Calculated properties

- Ti$_3$Mn$_2$Rh (P4/mmm, tetragonal): DFT-r2SCAN ρ 7.22 g cm⁻³, energy relative to competing phases 11 meV/atom, atomisation energy per atom 4.73 eV/atom, electronic DOS g(E$_F$) 0.45 per eV per atom
- InGeO$_3$ (P$\bar{3}$1m, trigonal): DFT-r2SCAN ρ 5.35 g cm⁻³, energy relative to competing phases 84 meV/atom, atomisation energy per atom 4.60 eV/atom
- Ca2Pd3 (Immm): r2SCAN+rVV10 ρ 6.43 g cm⁻³, energy relative to competing phases 13 meV/atom, atomisation energy per atom 4.21 eV/atom, electronic DOS g(E$_F$) 0.29 per eV per atom
- YAgBi$_2$ (P4/nmm, tetragonal): DFT-r2SCAN ρ 9.65 g cm⁻³, energy relative to competing phases 55 meV/atom, atomisation energy per atom 3.40 eV/atom, electronic DOS g(E$_F$) 0.38 per eV per atom
- BiCo2O6 (P-31m): DFT-r2SCAN ρ 7.43 g cm⁻³, energy relative to competing phases 15 meV/atom, atomisation energy per atom 4.30 eV/atom, electronic DOS g(E$_F$) 0.56 per eV per atom
- KSnP (P6$_3$mc, hexagonal): r2SCAN+rVV10 ρ 3.60 g cm⁻³, energy relative to competing phases -44 meV/atom, atomisation energy per atom 3.10 eV/atom
- PdAuSe$_4$ (P2/m, monoclinic): DFT-r2SCAN ρ 7.57 g cm⁻³, energy relative to competing phases 4 meV/atom, atomisation energy per atom 3.14 eV/atom, electronic DOS g(E$_F$) 0.43 per eV per atom
- Cd$_2$In$_2$O$_5$ (R3m, rhombohedral): DFT-r2SCAN ρ 6.72 g cm⁻³, energy relative to competing phases 104 meV/atom, atomisation energy per atom 3.85 eV/atom
- Er$_2$SnC (Pmma, orthorhombic), non-spin-polarized: DFT-r2SCAN ρ 8.95 g cm⁻³, electronic DOS g(E$_F$) 0.313 per eV per atom
- LaScGe$_2$O$_7$ (C2, monoclinic): DFT-r2SCAN ρ 4.85 g cm⁻³, energy relative to competing phases 10 meV/atom, atomisation energy per atom 6.02 eV/atom
- ZnSnSbP (I2$_1$2$_1$2$_1$, orthorhombic): r2SCAN+rVV10 ρ 5.28 g cm⁻³, energy relative to competing phases 56 meV/atom, atomisation energy per atom 2.97 eV/atom
- ZrV2Te4 (C2/m): r2SCAN+rVV10 ρ 6.41 g cm⁻³, energy relative to competing phases 35 meV/atom, atomisation energy per atom 4.48 eV/atom, electronic DOS g(E$_F$) 0.13 per eV per atom